First-principles data

Q: What does r2SCAN give for an O atom (bonded to 4 In; 3.34 Å from the defect) at an O vacancy with one H 2.3 Å away (charge -1; as H on metal; the missing O was bonded to 1 In and 3 Zn; the metals nearest to the vacant site are In at 1.5 Å, Zn at 1.7 Å, Zn at 1.9 Å, Zn at 2.4 Å and Zn at 3.4 Å) in amorphous In-Zn mixed oxide with a molar In-to-Zn ratio of 1:1 (remark: such values missed their lab check; a learned potential made the glass; it may ionize in a larger cell; metals trap two of the electrons, and in HSE06 such forms are almost never as stable as charge +1)?
A: The C_Q (e²qQ/h) of ¹⁷O is -2.08 MHz and the quadrupolar asymmetry parameter ηQ is 0.35.

Q: What does RPBE//rev-vdW-DF2 give for AlI3 adsorbed on Al/Sc-terminated Al3Sc(111) precovered with 2.5 (MeCp) per nm² (cell cross-section 2.03 nm^2) (remark: the same calculation in rev-vdW-DF2 missed its lab check on clean surfaces; the surface itself rearranges; it may split as it lands; may include a further rebuilding of the surface)?
A: The adsorption energy E_ads (negative = bound) is 0.43 eV.

Q: What does HSE06 ΔSCF on r2SCAN+rVV10 geometries give for a Sb atom (in C6H18ClSb2Si2; bonded to 2 Si and Sb) of the adsorbed product of the step O-SbCl2* + Sb(SiMe3)3 → O-SbCl(Sb(SiMe3)2)* + SiMe3Cl (earlier: SbCl3 binds at O-H and loses Cl as HCl) on hydroxylated α-cristobalite SiO₂(101) (single silanols, 4.9 OH/nm²) (at a coverage of 0.61/nm²) (remark: its lab check passed, but had no case like this; its calibration, in a metal, may not carry over; the product may have lower forms; less sure, as electrons probably drifted into a level that the hole pulls down)?
A: The Sb 3d5/2 core ionization energy (relative to the vacuum level of the surface with no adsorbate, calibrated using one experimental peak) is 533.30 eV.

Task: estimate the r2SCAN result for Na on Cu's site next to Zn on Cu's site in Cu2O (Pn-3m) (charge -1) (remark: such values missed their lab check).
Answer: initial-state chemical shift of the O 1s binding energy with respect to the defect-free host, averaged over 2 atoms located 1.7 Å from the center of the defect -0.77 eV, initial-state ΔBE(O 1s) vs. defect-free crystal (single atom at r = 3.0 Å from defect center) -1.36 eV, initial-state ΔBE(O 1s) vs. defect-free crystal (single atom at r = 3.1 Å from defect center) -1.32 eV, initial-state ΔBE(O 1s) vs. defect-free crystal (single atom at r = 4.3 Å from defect center) -0.57 eV and initial-state ΔBE(O 1s) vs. defect-free crystal (single atom at r = 4.4 Å from defect center) -0.65 eV

Task: estimate the HSE06 on r2SCAN geometries result for an O atom (bonded to 4 Zn; 3.94 Å from the defect) at an O vacancy holding two H (charge 0; as two H on metals; the missing O was bonded to 2 Ga and 1 Zn; nearest metals Ga at 1.8 Å, Ga at 2.1 Å, Zn at 2.1 Å, Ga at 3.5 Å and Zn at 3.7 Å) in amorphous Ga-Zn oxide (Ga:Zn = 1:1) (remark: such values missed their lab check; a learned potential made the glass).
Answer: C_Q (e²qQ/h) of ¹⁷O 2.02 MHz

Task: estimate the PBEsol result for Hf/Os(0001) (single adatom) (remark: the same calculation in r2SCAN+rVV10 missed its lab check on metal adatoms).
Answer: energy change on adsorbing an isolated atom on the surface (negative if bound) -7.971 eV

Q: What does B2GP-PLYP-D3(BJ)//ωB97X-D3(BJ) give for the gas-phase dissociative electron attachment e⁻ + MnCp(CO)2(OH2) → Mn(CO)2(OH2)⁻ (as loosely held pieces) + Cp (remark: not checked against measurements; the double hybrid and the other functionals disagree; a ground state's spin is unsure)?
A: The thermochemical reaction threshold ΔE(0 K) is 4.43 eV.

Q: What does r2SCAN+rVV10 give for the etch step F2(g) → 2 F (together on its neighbour Si), with the surface's Si-Si and Si-Ge parted, and Si-Ge formed (the first reaction of F2 near the Si-Si back bond of (*Ge)(*GeH)(*Si)SiH) on H/Si₀.₅Ge₀.₅(100)-(2×1) at a coverage of one H on each dimer atom (near the site: one Si that starts bonded to Si at 2.36, Si at 2.36, Si at 2.39 and Ge at 2.41 Å, 1.22 nm² cell) (remark: its k-points omit Γ, so the gap may be too wide; one random arrangement of the alloy)?
A: The vacuum-aligned HOMO level of the starting slab is -5.06 eV and the position of the slab's lowest empty level prior to reaction, with the vacuum level set to zero is -3.38 eV.